Hf3Te (space group I-4) / HSE06 hybrid DFT / V/N: 22.1 A^3/atom
trigonal Pt₂SnSe₆ (space group No. 162) / optB88-vdW / harmonic mean of the directional hole effective masses: 0.347 m_e
CrTiSiN (space group R3m), (11-20) surface, 7.2 Å film / r2SCAN meta-GGA / calculated E_gap: 0.00 eV
monoclinic Zn₃AsCl₃ (space group No. 6), neutral As_Cl (site 3 of 3), calculated in a cell of 28 atoms / r2SCAN meta-GGA (remark: doubtful: the moment doesn't fit the electron count, so bands are partly filled on this k-mesh) / total spin magnetic moment of the cell: 1.685 Bohr magnetons / highest spin magnetic moment among all atomic sites: 0.492 Bohr magnetons
tetragonal ordered GaAs₀.₄Sb₀.₆ (space group No. 119), Se_Sb (site 2 of 2), 1 of 9 replaced / HSE06 hybrid DFT / calculated largest gap near EF: 0.550 eV / calculated ε(lowest unoccupied) − ε(highest occupied): 0.000 eV
tetragonal Ga₂S₂Te (space group No. 109), As_Te, 1 of 6 replaced / r2SCAN meta-GGA / total spin magnetic moment of the cell: 1 Bohr magnetons / highest spin magnetic moment among all atomic sites: 0.452 Bohr magnetons
hexagonal Bi₃Ga₃Zr₁₀ (space group No. 189), Ta_Zr (next to 3 Bi, 3 Ga and 2 Zr), 10% Ta doping / DFT (PBEsol) / density of states within about 0.4 eV of the Fermi energy: 0.647 states/eV per atom
Cu5Sb (space group C2/m), Pb substituting for Sb, 1 in 6 / PET-OMAD-S (machine-learned potential) / substitutional energy: 0.66 eV
chalcopyrite AgGaS2 (space group I-42d), (110) surface, 8.0 Å film / HSE06@PBE / E_vac − E_CBM: 3.89 eV
K3RbNa2Ir2Br12 (space group Cm) / DFT (PBEsol) (remark: doubtful) / electron band mass: 0.90 m_e
tetragonal Ge₂C (space group No. 141), (1 1 0) surface plane, 14.7 Å thin film / r2SCAN meta-GGA / density of states within about 0.2 eV of the Fermi energy: 0.204 states/eV per atom
tetragonal Na₂KAsS₄ (space group No. 121), neutral V_As, calculated in a cell of 32 atoms / AM05 / total spin magnetic moment of the cell: 1 Bohr magnetons / highest spin magnetic moment among all atomic sites: 0.108 Bohr magnetons
tetragonal InAlMg₆Sr (space group No. 99) / HSE12 / density of states within about 0.4 eV of the Fermi energy: 0.303 states/eV per atom
orthorhombic AlGa₅P₃Sb₃ (space group No. 25), neutral Al_P (site 3 of 3), calculated in a cell of 24 atoms / DFT (PBEsol) (remark: doubtful) / total spin magnetic moment of the cell: 0.397 Bohr magnetons / highest spin magnetic moment among all atomic sites: 0.068 Bohr magnetons
trigonal Zn₆Au₃La₂ (space group No. 157), neutral V_Zn (8-fold site), calculated in a cell of 33 atoms / DFT (PBEsol) / density of states within about 0.4 eV of the Fermi energy: 0.586 states/eV per atom
tetragonal Al₂CuIrRu₂ (space group No. 123), Au_Ru, 1 of 8 replaced / DFT (PBEsol) / density of states within about 0.4 eV of the Fermi energy: 0.807 states/eV per atom
hexagonal Ga₂Mo₂C (space group No. 194), Al_Ga, 1 of 16 replaced / DFT (PBEsol) / density of states within about 0.4 eV of the Fermi energy: 0.412 states/eV per atom
tetragonal AgNiTi (space group No. 107), (1 1 0) surface plane, 13.4 Å thin film / r2SCAN meta-GGA / density of states within about 0.2 eV of the Fermi energy: 0.548 states/eV per atom
orthorhombic ordered Zn₀.₇₅Cd₀.₂₅S₀.₂₅Se₀.₅Te₀.₂₅ (space group No. 46) / MACE-MPA-0 (machine-learned potential) / incompressibility: 48 GPa
tetragonal SnTaTi (space group No. 139), (0 0 1) surface plane, 21.9 Å thin film / HSE06 hybrid DFT / density of states within about 0.2 eV of the Fermi energy: 0.374 states/eV per atom
SnGe2Si9 (space group Cm), Bi substituting for Sn, 1 in 4 / r2SCAN meta-GGA / a: 17.19 angstrom / lattice parameter b: 3.938 angstrom / c: 7.888 angstrom / average distance from the dopant site to its 4 nearest neighbors: 2.645 angstrom / volumetric strain based on volume per atom: 0.235 %
orthorhombic ordered AlP₀.₇₅As₀.₂₅ (space group No. 38), neutral V_P (site 3 of 4), 32-atom supercell, elemental reference states / DFT (PBEsol) / E_form: 4.09 eV
cubic Pt₃Rh (space group No. 221), Pd_Pt, 16.7% Pd doping / MN15-L / density of states within about 0.4 eV of the Fermi energy: 1.512 states/eV per atom
rhombohedral Be₂SrK₂F₈ (space group No. 166), Al_Be, 1 of 8 replaced / HSE06 hybrid DFT / calculated largest gap near EF: 8.753 eV / calculated ε(lowest unoccupied) − ε(highest occupied): 0.000 eV